{"formula": "ferroelectric orthorhombic hafnium oxide", "case": "Si incorporated on the Hf sublattice paired with a native O interstitial, +1 charge state, S = 1/2, symmetry close to C1", "xc": "r2SCAN on HSE06 geometries", "remark": "the electron may be partly the host's own", "total net spin on hafnium atoms [electrons]": 0.00, "total net spin on oxygen atoms [electrons]": 1.00, "total net spin on silicon atoms [electrons]": -0.01}